Calculated properties

PET-OMat-S+D3(BJ) (machine-learned potential) gives Ge substituting for C in CdC2O4 (space group P21/c) (1 in 8) an energy of substitution of 0.87 eV. MACE-MPA-0 (machine-learned potential) predicts that Zr₂Ga (space group #140) has a G_VRH of 39.45 GPa, a Hill-averaged Young's modulus of 103.1 GPa, an elastic stiffness c11 of 133.4 GPa, an elastic stiffness c12 of 96.46 GPa, an elastic stiffness c13 of 60.85 GPa and an elastic stiffness c33 of 113.4 GPa. TM gives the (0001) surface of WNi₃ (space group #194) (slab thickness = 8.4 Å) a theoretical band gap of 0.00 eV. mBEEF gives Br substituting for Se (site 4 of 5) in Hf2Zr2S3Se5 (space group P1) (1 in 10) a theoretical maximum gap around the Fermi energy of 0.791 eV and a theoretical energy separation between the highest filled and lowest empty states of 0.000 eV. r²SCAN predicts that a neutral Ni vacancy in TiNi2Si2 (space group I4/mmm) (25-atom cell) has a N(E) within ~0.4 eV of EF of 0.600 states/eV per atom. GGA-PBEsol predicts that a (001) film of NiCu3 (about 13 Å thick ({10-10} on the underlying hexagonal axes), with Fe for the outermost Cu) has a magnetic moment per atom of 0.57 μB/atom. HSE predicts that arsenic on the selenium site (AsSe) (next to 1 Bi and 3 In) in In₂BiSe₄ (space group #74) (1/16 substitution) has a N(E) within ~0.4 eV of EF of 0.191 states/eV per atom. MACE-MPA-0 (machine-learned potential) predicts that the (100) surface of Cs₂NiH₄ (space group #139) (slab thickness = 12.2 Å) has a specific surface energy of 0.26 J m⁻². PET-OMat-S (machine-learned potential) gives the (010) surface of MoAs2 (space group C2/m) (9.8 Å film) a specific surface energy of 1.27 J m⁻². BEEF-vdW predicts that ZnWS₄ (space group #15) (remark: doubtful: it includes the strain energy of another functional's geometry) has a ΔHf of -0.42 eV per atom. GGA-PBEsol predicts that Zn substituting for Al in In2AlSb3 (space group Cmc21) (1 in 4) has a N(E) within ~0.4 eV of EF of 0.352 states/eV per atom. HSE gives iodine on the tellurium site (ITe) (site 1 of 3) in Mg₂CdTe₃ (space group #9) (1/18 substitution) (remark: doubtful: it includes the strain energy of another functional's geometry) an energy of substitution of 1.62 eV. HSE predicts that the (001) surface of Mg₄Co (space group #15) (slab thickness = 15.6 Å) has a N(E) within ~0.2 eV of EF of 0.337 states/eV per atom, a spin polarization near the Fermi level of -1.72 % and a maximum site-projected spin moment of 1.734 Bohr magnetons. HISS gives Ti₆InBi (space group #38) a N(E) within ~0.4 eV of EF of 0.814 states/eV per atom. HSE predicts that La₂AgAs (space group #63) (remark: doubtful: it includes the strain energy of another functional's geometry) has a ΔHf of -0.98 eV per atom. HSE predicts that the (112̄0) surface of RbK₃Na₂As₂ (space group #156) (slab thickness = 8.0 Å) has a theoretical Eg (direct) of 0.317 eV. r2SCAN+rVV10 predicts that manganese on the niobium site (MnNb) in Nb₃Rh (space group #223) (1/24 substitution) (remark: doubtful) has a total spin moment per cell of 2.787 Bohr magnetons. HSE predicts that a sheet of Ge4SSe2Te (space group Pm) (1 layer) has a VBM depth below vacuum of 4.87 eV. DD-r2SCANH gives MgLa₃AlS₇ (space group #173) a theoretical maximum gap around the Fermi energy of 3.829 eV and a theoretical energy separation between the highest filled and lowest empty states of 3.829 eV. r²SCAN gives the (100) surface of Au₄InSnSb₂ (space group #139) (slab thickness = 11.3 Å) a specific surface energy of 0.42 J m⁻². DFT-LDA predicts that the (001) surface of MgTi₄O₈ (space group #216) (slab thickness = 12.6 Å) has a N(E) within ~0.2 eV of EF of 0.399 states/eV per atom. GGA-PBEsol gives the (110) surface of BaCa₄Zn (space group #123) (slab thickness = 5.4 Å) (remark: doubtful) a N(E) within ~0.2 eV of EF of 1.241 states/eV per atom. GGA-PBEsol predicts that the (110) surface of MgZr4Zn (space group P4/mmm) (6.6 Å film) has a N(E) within ~0.2 eV of EF of 1.208 states/eV per atom. HSE gives zirconium on the hafnium site (ZrHf) in MgHfBi (space group #139) (1/10 substitution) an energy of substitution of -0.39 eV. r²SCAN gives a neutral missing rubidium atom (VRb) (next to 4 Cu, 4 S and 1 Te) in Rb₂Cu₂STe (space group #38) (calculated in a cell of 36 atoms) a total spin moment per cell of 1 Bohr magnetons and a maximum site-projected spin moment of 0.069 Bohr magnetons. GGA-PBEsol predicts that the (100) surface of CeRh₂Sn₂ (space group #129) (slab thickness = 6.6 Å) has a specific surface energy of 1.31 J m⁻². HSE03 predicts that NiSn4 (space group P4/nbm) has a theoretical band gap of 0.00 eV. GGA-PBEsol predicts that Mo2Co3Rh3 (space group Pm) has an avg. distance from Co to its 12 NNs of 2.600 angstrom and an avg. distance from Rh to its 12 NNs of 2.616 angstrom. HSE predicts that BaCaAg₂Te₂F₂ (space group #99) has a lattice constant a of 4.350 angstrom, a c of 9.789 angstrom, a density of 6.152 g cm⁻³, an average nearest-neighbor distance of 2.695 angstrom and an avg. distance from Te to its 4 NNs of 2.892 angstrom. r2SCAN+rVV10 predicts that aluminum on the cadmium site (AlCd) (site 2 of 3) in ordered Cd₀.₅Zn₀.₅Te (space group #5) (1/9 substitution) (remark: doubtful) has an energy of substitution of 1.14 eV. r²SCAN predicts that K2HfH2F4 (space group Amm2) has a density of 4.793 g cm⁻³, an average nearest-neighbor distance of 2.190 angstrom, a lattice constant a of 3.296 angstrom, a b of 11.08 angstrom, a c of 6.351 angstrom and a mean nearest-neighbour distance of H of 2.052 angstrom. r2SCAN+D3(BJ) predicts that a sheet of InGa5Se2S4 (space group Cm) (1 layer) has an electron effective mass m* of 0.22 mₑ.